crystal & system & method & remark & result \\
\hline
amorphous InGaZnO$_4$ with a low mass density of 4.75 g cm⁻³ & O atom (bonded to 1 In and 2 Ga at 1.79 to 2.08 Å), melt-quench model no. 7, without defects & r2SCAN & such values missed their lab check; a learned potential made the glass & C_Q(¹⁷O) 4.51 MHz; asymmetry parameter of the nuclear quadrupole interaction 0.28 \\
amorphous mixed oxide of indium, gallium and zinc in the atomic proportions 1:3:2 & O atom (bonded to 1 In and 2 Ga; 2.45 Å from the defect) at an O vacancy holding two H (charge +2; as one H on metal and a hydroxyl; the missing O was bonded to 2 In and 1 Ga; nearest metals Ga at 1.9 Å, In at 2.1 Å, In at 2.2 Å, Ga at 3.2 Å and Ga at 3.2 Å) & r2SCAN & such values missed their lab check; a learned potential made the glass & C_Q(¹⁷O) 5.76 MHz; asymmetry parameter of the nuclear quadrupole interaction 0.30 \\
amorphous mixed oxide of indium, gallium and zinc in the atomic proportions 4:1:1 & O atom (bonded to 2 In, 1 Ga and 1 Zn; 3.59 Å from the defect) at interstitial H (charge +1; as a hydroxyl; nearest metals Ga at 2.4 Å, In at 2.6 Å, In at 2.6 Å, In at 2.9 Å and Ga at 3.2 Å) & LAK on r2SCAN geometries & such values missed their lab check; a learned potential made the glass & C_Q(¹⁷O) 1.65 MHz \\
amorphous mixed oxide of indium, gallium and zinc in the atomic proportions 5:1:6 & O atom (bonded to 1 In, 1 Ga and 1 Zn; to 2 In, 1 Ga and 1 Zn without the defect; 2.73 Å from the defect) at interstitial H (charge -1; as a hydroxyl; nearest metals Zn at 2.4 Å, Zn at 2.5 Å, In at 2.7 Å, Zn at 2.9 Å and Zn at 3.3 Å) & LAK on r2SCAN geometries & such values missed their lab check; a learned potential made the glass; it may ionize in a larger cell; metals trap two of the electrons, and in HSE06 such forms are almost never as stable as charge +1 & C_Q(¹⁷O) 4.15 MHz \\
amorphous mixed oxide of indium, gallium and zinc in the atomic proportions 2:3:1 & O atom (bonded to 1 In and 2 Ga at 1.91 to 2.13 Å), melt-quench model no. 1, without defects & LAK on r2SCAN geometries & such values missed their lab check; a learned potential made the glass & C_Q(¹⁷O) 5.13 MHz \\
amorphous In-Zn oxide (In:Zn = 1:5) & O atom (bonded to 1 In and 3 Zn; 2.59 Å from the defect) at an O vacancy holding two H (charge 0; as two H on metals; the missing O was bonded to 1 In and 3 Zn; nearest metals Zn at 2.0 Å, Zn at 2.1 Å, In at 2.4 Å, Zn at 2.6 Å and Zn at 2.6 Å) & HSE06 on r2SCAN geometries & such values missed their lab check; a learned potential made the glass; the sign means little, as η is near 1 & C_Q(¹⁷O) -2.62 MHz \\
amorphous In-Zn-O with In:Zn = 1:1 & O atom (bonded to 2 In and 2 Zn; 2.93 Å from the defect) at an O vacancy (charge 0; the missing O was bonded to 3 In and 1 Zn; nearest metals Zn at 1.8 Å, In at 2.0 Å, In at 2.5 Å, In at 2.7 Å and Zn at 2.8 Å) & HSE06 on r2SCAN geometries & such values missed their lab check; a learned potential made the glass & C_Q(¹⁷O) 1.72 MHz \\
amorphous In-Ga-Zn oxide (In:Ga:Zn = 2:1:3) & O atom (bonded to 1 Ga and 3 Zn; 3.96 Å from the defect) at an O vacancy (charge +2; the missing O was bonded to 1 In and 2 Zn; nearest metals Zn at 2.2 Å, Zn at 2.3 Å, In at 2.4 Å, Zn at 3.1 Å and In at 3.1 Å) & HSE06 on r2SCAN geometries & such values missed their lab check; a learned potential made the glass & C_Q(¹⁷O) -3.84 MHz \\
amorphous mixed oxide of indium, gallium and zinc in the atomic proportions 1:2:1 & O atom (bonded to 1 In and 2 Ga; 2.96 Å from the defect) at an O vacancy (charge +2; the missing O was bonded to 1 In and 2 Ga; nearest metals In at 1.8 Å, Ga at 2.1 Å, Ga at 2.9 Å, Zn at 3.2 Å and Ga at 3.3 Å) & r2SCAN & such values missed their lab check; a learned potential made the glass & C_Q(¹⁷O) 5.10 MHz; asymmetry parameter of the nuclear quadrupole interaction 0.69 \\
amorphous In-Ga-Zn oxide (In:Ga:Zn = 5:1:3) & O atom (bonded to 2 In and 1 Ga; 2.58 Å from the defect) at interstitial H (charge -1; as H on metal; nearest metals In at 1.8 Å, Ga at 2.0 Å, Ga at 2.6 Å, Zn at 2.8 Å and In at 3.4 Å) & HSE06 on r2SCAN geometries & such values missed their lab check; a learned potential made the glass; usually not the lowest form at this charge & C_Q(¹⁷O) 6.48 MHz \\
amorphous mixed oxide of indium, gallium and zinc in the atomic proportions 3:1:1 & O atom (bonded to 1 In and 2 Ga at 1.83 to 2.21 Å), melt-quench model no. 3, without defects & LAK on r2SCAN geometries & such values missed their lab check; a learned potential made the glass & C_Q(¹⁷O) 4.57 MHz \\
amorphous mixed oxide of indium, gallium and zinc in the atomic proportions 1:1:4 & O atom (bonded to 2 In and 2 Zn; 3.37 Å from the defect) at an O vacancy holding two H (charge +2; as one H on metal and a hydroxyl; the missing O was bonded to 4 Zn; nearest metals Zn at 2.0 Å, Zn at 2.3 Å, Zn at 2.3 Å, Zn at 2.3 Å and Zn at 3.5 Å) & r2SCAN & such values missed their lab check; a learned potential made the glass & C_Q(¹⁷O) -2.07 MHz; asymmetry parameter of the nuclear quadrupole interaction 0.79 \\
amorphous mixed oxide of indium, gallium and zinc in the atomic proportions 2:2:1 & O atom (bonded to 3 Ga; 2.56 Å from the defect) at interstitial H (charge -1; as H on metal; nearest metals Zn at 1.7 Å, Ga at 1.7 Å, Ga at 3.1 Å, Ga at 3.4 Å and Zn at 3.5 Å) & r2SCAN & such values missed their lab check; a learned potential made the glass; usually not the lowest form at this charge & C_Q(¹⁷O) 6.49 MHz; asymmetry parameter of the nuclear quadrupole interaction 0.26 \\
amorphous mixed oxide of indium, gallium and zinc in the atomic proportions 1:1:2 & O atom (bonded to 1 In and 3 Zn; 3.68 Å from the defect) at interstitial H (charge -1; as a hydroxyl; nearest metals Zn at 2.3 Å, In at 2.5 Å, In at 2.8 Å, Zn at 2.8 Å and Ga at 3.1 Å) & LAK on r2SCAN geometries & such values missed their lab check; a learned potential made the glass; it may ionize in a larger cell; metals trap two of the electrons, and in HSE06 such forms are almost never as stable as charge +1; includes a lasting rearrangement of the glass; the sign means little, as η is near 1 & C_Q(¹⁷O) 1.54 MHz \\
amorphous mixed oxide of indium, gallium and zinc in the atomic proportions 2:1:1 & O atom (bonded to 1 In and 2 Ga; to 1 In, 2 Ga and 1 Zn without the defect; 2.15 Å from the defect) at an O vacancy (charge 0; the missing O was bonded to 2 In, 1 Ga and 1 Zn; nearest metals Zn at 1.4 Å, In at 2.3 Å, In at 2.4 Å, Ga at 2.4 Å and Zn at 3.5 Å) & LAK on r2SCAN geometries & such values missed their lab check; a learned potential made the glass; it may ionize in a larger cell & C_Q(¹⁷O) -3.67 MHz \\
amorphous In-Zn-O with In:Zn = 1:3 & O atom (bonded to 3 In and 1 Zn; 3.56 Å from the defect) at an O vacancy holding two H (charge +2; as one H on metal and a hydroxyl; the missing O was bonded to 1 In and 3 Zn; nearest metals Zn at 1.9 Å, Zn at 1.9 Å, In at 2.4 Å, Zn at 2.5 Å and Zn at 3.0 Å) & LAK on r2SCAN geometries & such values missed their lab check; a learned potential made the glass & C_Q(¹⁷O) -0.93 MHz \\